Compound	Space group	Theory	Volume per atom [Å³ per atom]
zinc thiogallate	No. 227	r2SCAN	19